Simulation summary

With transition-state theory on PBE0-D3(BJ) on r²SCAN+rVV10 geometries, we obtain for one NO molecule in hydrogenated amorphous silicon carbonitride (a-SiCN:H, 21 at.% H, Si₄₆N₃₂C₂₆H₂₈ cell) (remark: not checked against measurements; the glass is a bond-switching model; the search can miss sites where the gas takes an electron or reacts; for the intact gas, which may also react with the glass; may be too low, as a cell with no path isn't counted; uncertain by an order of magnitude or more; a real film may be far more permeable; in some cells the gas reacts beyond the saddle) a dilute-gas permeability at 25 °C (log10 of the value in mol/(m s Pa), median of 3 cells) of -33.7, a dilute-gas permeability at 200 °C (log10 of the value in mol/(m s Pa), median of 3 cells) of -27.0 and a dilute-gas permeability at 400 °C (log10 of the value in mol/(m s Pa), median of 3 cells) of -23.6.

With ωB97M-V//ωB97X-D3(BJ), we obtain for the gas-phase dissociative ionization e⁻ + GeMe(OMe)3 → GeMe(OMe)2 + OCH3⁺ (rearranged) + 2 e⁻ (remark: not checked against measurements) a thermodynamic energy threshold E_thr at 0 K of 11.09 eV.

Calculations on an interstitial Mg atom (Mgᵢ) in wurtzite ZnO with DD-RSH-CAM yield a nearest-neighbour distance dNN of Mg (neighbour: O), charge +2 of 1.91 angstrom.

With r²SCAN with HSE06 band edges, we obtain for a H substitutional on O (H_{O}) in ordered Hf₀.₅Zr₀.₅O₂ [P1̄, triclinic] (ordered alloy, Wyckoff position 2i with 1 Hf, 2 Zr and 1 O neighbors at an average distance of 2.20 Å, most favorable growth conditions for this defect, Δμ_H = -0.71 eV, Δμ_O = -5.38 eV) (remark: not checked against measurements) a charge-state +1 formation energy (EF at the VB maximum) of -3.53 eV, a charge-state -1 formation energy (EF at the VB maximum) of 6.46 eV and a formation energy ΔEf with the Fermi level at the center of the bandgap of -0.84 eV.

Calculations on the layered hexagonal polymorph of GaN (kept unbuckled) with beryllium on 12.5% of the metal sites and 4.17% of the nitrogen sites vacant for charge balance (no applied stress, one SQS realization with cell contents Ga₄₂Be₆N₄₆) with HSE06 on r²SCAN+rVV10 geometries (remark: this method missed its lab check) yield a calculated bandgap (counting any defect levels) of 1.91 eV.

With HSE06 on r²SCAN geometries, we obtain for a Ga atom (bonded to 5 O; to 4 O without the defect; 2.37 Å from the defect) at interstitial H (charge -1; as a hydroxyl; nearest metals Ga at 2.4 Å, Ga at 2.4 Å, Ga at 2.5 Å, Ga at 2.8 Å and Ga at 3.2 Å) in am-Ga₂O₃ (remark: such values missed their lab check; a learned potential made the glass; metals trap two of the electrons, and in HSE06 such forms are almost never as stable as charge +1; includes a lasting rearrangement of the glass) a ⁷¹Ga QCC (C_Q) of 20.1 MHz.

Calculations on CH₃C(CH₂)N_ads → CH₃C(CH)N_ads + H_ads on silicon-terminated Mo₃Si(110) with optB88-vdW//rev-vdW-DF2 (remark: the same calculation in rev-vdW-DF2 missed its lab check) yield an Ea from the adsorbed reactant of 0.99 eV.

Calculations on the reaction Ru(EtCp)2(g) + 37/2 O2(g) → Ru(s) + 14 CO2(g) + 9 H2O(g) with optB88-vdW//rev-vdW-DF2 (remark: this method missed its lab check, putting depositions too far uphill) yield a reaction energy (electronic) of -76.15 eV, a ΔG_rxn (200 °C, each gas at 1 bar) of -77.80 eV, a ΔG_rxn (300 °C, each gas at 1 bar) of -78.24 eV and a ΔG_rxn (400 °C, each gas at 1 bar) of -78.68 eV.

With RPBE-D3//r²SCAN+rVV10, we obtain for PhSH adsorbed on Si(100)-(2×1), with one Cl on each dimer atom (adsorbed as the whole molecule, 0.85 per square nanometre) (remark: not checked against measurements) an adsorption energy E_ads (negative = exothermic) of -0.35 eV.

With a collision-limit estimate on r²SCAN-D4//PBE0-D3(BJ) with Lindemann falloff, we obtain for the gas-phase reaction NiCp(NO) → NiCp + NO (remark: not checked against measurements; the program warned about an electronic state) a log10 of the upper-bound first-order rate constant (s⁻¹) at 300 °C under 100 Pa of N₂ of -14.9.

Calculations on the reaction SiH3* → SiH* + H2(g) (elimination from an adsorbed fragment; the group's H leaves with one of its own H atoms) at two bonded surface atoms (Ge-SiH3 and Ge-H) on H-terminated Ge(110) except at the reaction site (slab model with a 1.36 nm² lateral cell) with r²SCAN+rVV10 (remark: not checked against measurements) yield a reaction energy including product desorption of 1.96 eV, a ΔE_rxn (adsorbed products, before desorption) of 1.90 eV and a desorption energy E_des (gaseous product) of 0.06 eV.

With DD-PBE0 on r²SCAN+rVV10 geometries, we obtain for perovskite SrTiO3 with 1 Ba for Sr in 4 formula units ((001) film at -1% biaxial strain, space group P4mm) (remark: not checked against measurements; for one orientation of the dopants) a calculated bandgap of 3.35 eV.

With PBE0-D3(BJ)//ωB97X-D3(BJ), we obtain for the gas-phase dissociative ionization e⁻ + Ti(OEt) → Ti + OEt⁺ (rearranged) + 2 e⁻ (remark: not checked against measurements; a ground state's spin is unsure) a thermodynamic energy threshold E_thr at 0 K of 10.50 eV.

Calculations on the complex formed by a native C interstitial and an interstitial H atom (Cᵢ–Hᵢ) in 4H-SiC (4H polytype, charge +1, Cs symmetry, local vibrational mode: the 2nd highest of 6, mainly a stretch of C-C) with PBEsol at r²SCAN's lattice yield a vibrational frequency in the harmonic approximation of 1529 cm^-1.

Calculations on Al(CH₃CH(CH₂)CH₃)2 + ScI₃ → Al(CH₃CH(CH₂)CH₃)2I + ScI₂ (all species adsorbed, Al₃Sc(111), Al/Sc termination) with r²SCAN+rVV10//rev-vdW-DF2 (remark: this method puts whole depositions too far uphill; an adsorbate has partly split) yield a reaction energy E_rxn, non-interacting separate adsorbates of 0.85 eV.

With PBE0-D3(BJ), we obtain for gaseous CH3CH(CH3)NCCHNC(CH3)CH3 a shortest carbon-hydrogen distance of 1.090 angstrom, a largest C-H bond distance of 1.10 angstrom, a smallest C-C internuclear separation of 1.320 angstrom, a maximum C-C bond length of 1.52 angstrom, a shortest carbon-nitrogen distance of 1.210 angstrom and a largest C-N bond distance of 1.47 angstrom.

Calculations on Li₂Pd [P6/mmm, hexagonal] (geometry optimized at the r²SCAN level) with r²SCAN + Boltzmann transport with a constant mean free path (remark: this method missed its lab check; the lattice has imaginary phonons at 295 K in one or more functionals; so anisotropic that a polycrystal's value can lie far from the mean) yield an ordinary Hall effect (OHE) coefficient in a weak a-axis magnetic field at 295 K (negative for electrons) of -1.66 ×10⁻¹⁰ m³/C, an ordinary weak-field Hall coefficient at 295 K with the field along the c axis (negative for electron-like carriers) of -3.33 ×10⁻¹⁰ m³/C and a direction-averaged ordinary low-field Hall coefficient RH at 295 K (negative for electrons) of -2.22 ×10⁻¹⁰ m³/C.

With PBEsol on r²SCAN geometries, we obtain for the model's 2 W atoms bonded to ten W, one Hf and one O in the electrode in a stack of monoclinic HfO2(010) between W(110) electrodes (remark: atoms' shifts narrowly missed their lab check; one small model of the interface) a mean W 4f binding energy minus its electrode-interior mean in the initial-state picture of 0.06 eV, a lowest W 4f binding energy shift without final-state screening, with zero at the mean line in the electrode interior of -0.06 eV and a maximum initial-state W 4f core-level shift relative to the mean line inside the electrode of 0.17 eV.

Calculations on the gas-phase silylation RhCl(CO)2 + SiH4 → Rh(SiH3)(CO)2 + HCl with transition-state theory with Eckart tunneling on PBE0-D3(BJ)//ωB97X-D3(BJ) (remark: not checked against measurements) yield a log10 k_HPL at 100 °C (k in cm³/molecule/s) of -13.3, a log10 k_HPL at 200 °C (k in cm³/molecule/s) of -13.2, a log10 k_HPL at 300 °C (k in cm³/molecule/s) of -13.1 and a log10 k_HPL at 400 °C (k in cm³/molecule/s) of -13.0.

With transition-state theory on HSE06-D3(BJ)//r²SCAN+rVV10, we obtain for the reaction N (adatom) + As (top layer) → N (top layer) + As (adatom) (an adatom's exchange into the top layer) on clean GaAs(110) (1.35 nm² cell) (remark: not checked against measurements) a base-10 logarithm of the rate constant (s⁻¹) at 400 °C, with an intermediate as the initial state of 1.6, a base-10 logarithm of the rate constant (s⁻¹) at 550 °C, with an intermediate as the initial state of 3.6 and a base-10 logarithm of the rate constant (s⁻¹) at 700 °C, with an intermediate as the initial state of 5.0.

Calculations on a W substitutional on Ti (W_{Ti}) in Ti₅Si₃ [P6₃/mcm, hexagonal] (lowest-energy inequivalent site, rich limits bounded by the elemental phases or spontaneous vacancy formation, competing compounds not considered) with RPBE on r²SCAN geometries (remark: not checked against measurements) yield a heat of solution of bulk tungsten at the Ti-rich limit of 0.49 eV and a heat of solution of bulk tungsten at the Si-rich limit of -0.71 eV.

With r²SCAN ΔSCF on r²SCAN+rVV10 geometries, we obtain for a Cl atom (bonded to Al) of intact adsorbed AlMe2Cl on (101) facet of SiO₂ in the α-cristobalite phase capped with 4.9 F per nm² (at a coverage of 0.61/nm²) (remark: its lab check passed, but had no case like this) a Cl 2p3/2 core-electron binding energy (CEBE) from the adsorbate-free substrate's vacuum level on a scale anchored to one measured line of 204.60 eV.

With r²SCAN+rVV10, we obtain for brookite TiO2 with 2 Al for Ti and 1 O vacancy in 16 formula units (one quasi-random cell, stress-free, space group P1) (remark: not checked against measurements; the brookite cell's phonons weren't tested) an average Ti bond length of 1.936 angstrom, an ECN of Ti of 5.6, an average Al bond length of 1.842 angstrom and an ECN of Al of 4.9.

With transition-state theory on ωB97M-V//r²SCAN+rVV10, we obtain for the reaction N-GaMe2* + NH3 → N-GaMe(NH2)* + CH4 (co-reactant's ligand exchange; following N-H* + GaMe3 → N-GaMe2* + CH4; the grafted Ga is bonded to one N and one NH2 of the surface) on GaN(101̄0) with full NH₂ coverage of the surface Ga sites and full H coverage of the surface N sites (one per site) (slab model with a 0.99 nm² lateral cell) (remark: r2SCAN+rVV10 missed its lab check on barriers) a log10(k/s⁻¹) from the adsorbed state at 300 °C of -5.0 and a log10(k/s⁻¹) from the adsorbed state at 400 °C of -2.3.